Calculated properties

Formula & Space group & System & Functional & Remark & Near-Fermi-level density of states (DOS, window half-width ≈ 0.4 eV) [states/eV per atom] \\
\hline
Pt₃Al & Pm-3m, cubic & - & vdW-DF3-opt2 & - & 0.605 \\
YbPt2 & Fd-3m & Au substituting for Pt, 1 in 16 & DFT-r2SCAN & doubtful & 4.499 \\
TaIr₇ & Fm-3m, cubic & Ta_Ir (q = 0) center (next to 10 Ir and 2 Ta), 32-atom host supercell & DFT-r2SCAN & - & 0.709 \\
Ag₄Al₃ & R3, rhombohedral & - & rev-vdW-DF2 & - & 0.307 \\
Sr₂TaNbO₆ & P4/mmm, tetragonal & Nb_Ta (q = 0) center, 40-atom host supercell & DFT-r2SCAN & - & 0.251 \\
MgY4Zn2Al & R-3m & Sc substituting for Y (14-fold site), 1 in 16 & r2SCAN+SOC & - & 0.760 \\
Sc₅Co & P-1, triclinic & - & DFT-r2SCAN & - & 1.154 \\
D019 Mg₃Y & - & V_Mg (q = 0) center, 24-atom host supercell & DFT-r2SCAN & - & 0.746 \\